Within r2SCAN+rVV10, rhombohedral PdPt3Si4S4 in R3 is found to have a cell volume per atom of 16.2 Å3/atom.

tetragonal ordered ZnSe0.5S0.5 in P-4m2 was studied in a fit to the RPA's screening (on r2SCAN's bands), where its screening parameter equals 1.26 Å⁻¹.